Simulation summary

Calculations on vanadium aluminium carbide MAX phase [P6_3/mmc] (uniaxial strain ∥ [11-20]: -3%, transverse dimensions constant) with LDA yield a D(E) averaged from about 0.2 eV below to about 0.2 eV above EF of 0.522 states/eV per atom, a strain energy of 13.23 meV atom⁻¹ and a longitudinal stress in uniaxial tension (+) or compression (−) of -12.31 GPa.

With r2SCAN, we obtain for W2CuCS2 [P3m1] (on the lattice of Nb2CuCS2) a D(E) averaged from about 0.2 eV below to about 0.2 eV above EF of 0.441 states/eV per atom, a Drude ħω_p (rms average over x, y and z) of 3.157 eV, a basal-plane Drude plasma energy ħω_p of 3.729 eV, an intraband plasma frequency ωp (E ∥ c) of 1.447 eV, a directionally averaged resistivity–mean free path product of 18.89 10⁻¹⁶ Ω m² and a ρλ perpendicular to the c-axis of 13.65 10⁻¹⁶ Ω m².

Calculations on ordered YTe0.5Se1.5 [P-4m2] with r2SCAN yield a D(E) averaged from about 0.2 eV below to about 0.2 eV above EF of 0.155 states/eV per atom.

With LDA, we obtain for WV [Cmmm] (at the lattice parameters of TaW) a D(E) averaged from about 0.2 eV below to about 0.2 eV above EF of 1.127 states/eV per atom, an average Fermi velocity of 4.173 10⁵ m/s, a Drude ħω_p (rms average over x, y and z) of 6.469 eV and a directionally averaged resistivity–mean free path product of 6.474 10⁻¹⁶ Ω m².

With r2SCAN, we obtain for Al2Fe3Ge [P-3m1] (remark: doubtful) a D(E) averaged from about 0.2 eV below to about 0.2 eV above EF of 0.832 states/eV per atom, a degree of spin polarisation around EF of -65.94 %, a c11 of -235.9 GPa, a c12 of 32.17 GPa, a c13 of -206.0 GPa and a c33 of 76.44 GPa.

With LDA, we obtain for ZnIr2Y3 [P4/mmm] (remark: doubtful) a D(E) averaged from about 0.2 eV below to about 0.2 eV above EF of 0.553 states/eV per atom.

Calculations on rock salt scandium(III) nitride (under biaxial strain of +3% in the (110) plane) with OFR2 yield a D(E) averaged from about 0.2 eV below to about 0.2 eV above EF of 0.014 states/eV per atom, a strain energy of 28.75 meV atom⁻¹ and an average in-plane stress (σxx + σyy)/2 (tensile > 0) of 13.43 GPa.

Calculations on NiAs-type AlP [P63/mmc] (at 8 GPa) with LDA yield a D(E) averaged from about 0.2 eV below to about 0.2 eV above EF of 0.170 states/eV per atom and an average Fermi velocity of 5.955 10⁵ m/s.

With HSE06, we obtain for AgCuSrBa [F-43m] (at the lattice parameters of BaSrPdAg) a D(E) averaged from about 0.2 eV below to about 0.2 eV above EF of 0.698 states/eV per atom and an average Fermi velocity of 5.228 10⁵ m/s.

Calculations on SnPd2Ca [R-3m] (+1.5% axial strain in the [1-100] direction) with r2SCAN yield a D(E) averaged from about 0.2 eV below to about 0.2 eV above EF of 0.474 states/eV per atom, an average Fermi velocity of 7.439 10⁵ m/s, a strain energy of 1.615 meV atom⁻¹ and a longitudinal stress in uniaxial tension (+) or compression (−) of 1.583 GPa.

Calculations on AlZnHf4C2 [P-6m2] with SCAN+rVV10 yield a D(E) averaged from about 0.2 eV below to about 0.2 eV above EF of 0.504 states/eV per atom.

With PBEsol, we obtain for Bi3Sr2 [Immm] a D(E) averaged from about 0.2 eV below to about 0.2 eV above EF of 0.449 states/eV per atom, a VRH shear modulus G of 18.44 GPa, a VRH-averaged elastic modulus E of 47.68 GPa, a Poisson's ratio (Voigt–Reuss–Hill average) of 0.293, a polycrystalline longitudinal sound velocity of 2.851 km s⁻¹ and a transverse elastic wave velocity in the polycrystal of 1.543 km s⁻¹.

With r²SCAN+D3(BJ)-ATM, we obtain for CaAg4P2 [Cmmm] (+0.8% biaxial strain in the (001) plane) a D(E) averaged from about 0.2 eV below to about 0.2 eV above EF of 0.243 states/eV per atom, a strain energy of 0.925 meV atom⁻¹ and an average in-plane stress (σxx + σyy)/2 (tensile > 0) of 1.034 GPa.

With BLYP, we obtain for Cd4SnTe5 [R-3m] a D(E) averaged from about 0.2 eV below to about 0.2 eV above EF of 0.233 states/eV per atom.

With PBEsol, we obtain for RuNb3 [P4/mmm] a D(E) averaged from about 0.2 eV below to about 0.2 eV above EF of 0.684 states/eV per atom, an average Fermi velocity of 4.500 10⁵ m/s, a VRH shear modulus G of 74.60 GPa, a VRH-averaged elastic modulus E of 201.2 GPa, a c11 of 317.6 GPa and a c12 of 204.9 GPa.

With PBEsol, we obtain for Ru3Ti2Y [P4/mmm] a D(E) averaged from about 0.2 eV below to about 0.2 eV above EF of 0.355 states/eV per atom, a VRH shear modulus G of 79.37 GPa, a VRH-averaged elastic modulus E of 208.4 GPa, a c11 of 350.0 GPa, a c12 of 97.94 GPa and a c13 of 114.2 GPa.